MgIn2HfO6 (P-3m1) by DFT (PBEsol) => formation energy -2.2 eV per atom
In4PAs3 (R3m) by PET-OMat-S+D3(BJ) (machine-learned potential) => lowest optical phonon at the zone centre (negative if imaginary) 34.39 cm⁻¹
KTlCl2 (P-3m1) by GW (G0W0 from PBE) => calculated band gap 5.6 eV
InAl3P2As2 (Pm) by MS2 => hole mass (harmonic mean over directions) 0.256 m_e